Gd2Au2GaBi (space group P-6m2) by PBE+U -> computed band gap 0.00 eV
KLaSn2O6 (space group P4/mmm), +2.4% biaxial strain in the (001) plane by DFT-HSE06 -> computed band gap 2.73 eV
MgCdZn2O4 (space group P3m1) by DFT-r2SCAN -> computed band gap 0.32 eV
GeSb2Se2Te2 (space group R-3m) by revTPSS -> computed band gap 0.00 eV
Sc3GaN4 (space group Pmmm) by DFT (LDA) -> computed band gap 0.37 eV
Pb2HfSnO6 (space group P4/m), -1.5% (001) biaxial strain by DFT (LDA) -> computed band gap 2.18 eV
HfSnS2Se2 (space group P3m1), P = 4 GPa by PBE0@PBE -> computed band gap 1.79 eV
Ca2CdZnO4 (space group Pm) by DFT-PBE -> computed band gap 1.51 eV
CdSnPSb (space group R3m) by r2SCAN+D3(BJ) -> computed band gap 0.27 eV
VCoSi (space group F-43m) by GW (G₀W₀@PBEsol) -> computed band gap 0.81 eV
In2Ga2Sb3P (space group R3m) by DFT-PBE -> computed band gap 0.00 eV
Nb2O5 (space group Pmmn) by DFT-PBEsol -> computed band gap 2.19 eV; vs observed: Nb2O5 (phase not stated): band gap 3.4 eV (approximate)